Calculated properties

According to ωB97X-D3(BJ), the encounter complex for gas-phase conversion of Al(CH3)2Cl and SiH(CH3)3 into AlH(CH3)2 and SiCl(CH3)3 by ligand exchange (spin-zero state) has a r(Si–Cl) for the bond made in the reaction of 3.62 Å and a Mayer bond order of the Si–Cl bond formed in the reaction of 0.03.